Computed values

At the DFT-HSE06 level, near-interfacial oxygen vacancy in the HfO2/Ge(001) system (0.4 Å into the amorphous HfO2 from interface 1, the upper (001) face of Ge against HfO2, at a site bonded to 2 Ge + 1 Hf) (remark: one site in one model; one charge is only metastable; this method missed its lab check) shows a trap energy E_T − E_V for the 0/-2 transition, referenced to the Ge valence band of 0.81 eV, a (0/-2) charge transition level below the CBM of Ge of -0.14 eV, a defect level (0/-2) above E_V of a-HfO2 of 2.70 eV and an E_CBM(a-HfO2) − ε(0/-2) of 2.86 eV. At the TASK level, a regular Ge-Ge bond with added O near the interface of nitrided GeO2 on Ge(001) (1.1 Å into the Ge from interface 2) (remark: one site in one model; one charge is only metastable; the defect moves or rebonds away from this site; its rebonding leaves an atom further out short of a bond; the same calculation in HSE06 missed its lab check) shows a trap energy E_T − E_V for the +2/0 transition, referenced to the Ge valence band of -0.73 eV.